Calculated properties

Formula	Symmetry	Case	Theory	Result
cubic ZnInSn	F-43m	(110) face, 13.9 Å thick layer	HISS	theoretical band gap E$_{g}$ 0.0 eV
hexagonal Sc$_{5}$Sb$_{3}$S	P6$_{3}$/mcm	In at the Sc position (8-fold site), 5% In-doped	DFT (PBEsol)	density of states N(E) averaged over approximately E$_{F}$ ± 0.4 eV 0.688 states/eV per atom
triclinic CuC$_{4}$NH$_{3}$I	P-1	-	MACE-MPA-0+D3(BJ) (machine-learned potential)	formation energy from the elements -0.1 eV per atom
Cd2OSe	I-42d	-	r2SCAN meta-GGA	formation energy from the elements -0.9 eV per atom